Simulation summary

Compound & Symmetry & System & lab value & Functional & Remark & Result \\
\hline
indium(III) oxide (In$_{2}$O$_{3}$) & C2/m & -2% biaxial strain in the (100) plane & unstrained In2O3 (cubic, Tl2O3 type, Ia-3): density 7.143 g/cm³ & DFT (r2SCAN) & - & unit-cell parameter a 12.37 Å; lattice parameter b 3.247 Å; c 6.739 Å; ρ 7.097 g/cm³; nearest-neighbor distance averaged over all atoms 2.078 Å; minimum first-shell coordination distance d$_{min}$ of In 2.064 Å \\
SrAg$_{2}$Si$_{2}$ & I4/mmm & - & - & WC & - & electronic DOS in a window of about ±0.2 eV centered on the Fermi energy 0.297 states/eV per atom \\
Hf$_{3}$SiO$_{8}$ & Immm & -2.25% biaxial strain in the (100) plane & - & DFT (PBEsol) & - & effective mass of electrons 0.90 m_0 \\
Cr$_{3}$ZrCN$_{3}$ & P3m1 & - & - & PET-OMat-S (machine-learned potential) & - & elastic stiffness c44 155.2 GPa; VRH Poisson's ratio 0.243; polycrystalline longitudinal sound velocity 8.168 km/s; polycrystalline transverse sound velocity 4.758 km/s; θ$_{D}$ from elastic constants 746.1 K \\
HfVO4 & I41md & - & - & PET-OMat-S (machine-learned potential) & - & K$_{0}$ 210 GPa \\
NbSiC$_{2}$ & R3m & - & - & PET-OMAD-S (machine-learned potential) & - & K$_{0}$ 196 GPa \\
NbMo$_{3}$Se$_{8}$ & Pmm2 & +1.5% uniaxial strain along [001] & - & GFN1-xTB (tight binding) & doubtful: it relaxed to a cell whose proportions differ from the given one's by over 8% & electronic DOS in a window of about ±0.4 eV centered on the Fermi energy 0.321 states/eV per atom; strain energy 1.574 meV per atom; σ$_{uniaxial}$ (tensile > 0) 1.696 GPa \\
hcp hafnium & - & - & - & DFT (r2SCAN) & - & electronic DOS in a window of about ±0.2 eV centered on the Fermi energy 0.667 states/eV per atom; avg. Fermi velocity v$_{F}$ 4.552 10⁵ m/s \\
Ni3Cu3Sn2 & R-3m & - & - & PET-OMat-S (machine-learned potential) & - & atomic volume 13.6 Å3/atom \\
ScGe$_{2}$SbTe$_{5}$ & P3m1 & -3% biaxial strain in the (0001) plane & - & hybrid DFT (HSE06) & - & calculated E$_{g}$ 0.46 eV \\
arsenic pentaselenide (As$_{2}$Se$_{5}$) & Fdd2 & - & - & rev-vdW-DF2 & doubtful: it relaxed to a cell whose proportions differ from the given one's by over 8% & effective mass of electrons 0.54 m_0 \\
Ta$_{2}$NbMoSe$_{8}$ & Imm2 & +3.6% biaxial strain in the (010) plane & - & r²SCAN+rVV10 & doubtful & electronic DOS in a window of about ±0.4 eV centered on the Fermi energy 0.561 states/eV per atom \\